Computed values

Crystal	Symmetry	Theory	Density of states within about 0.2 eV of the Fermi energy [states/eV per atom]
Ba2Ca7	P-31m, #162	optB88-vdW	1.231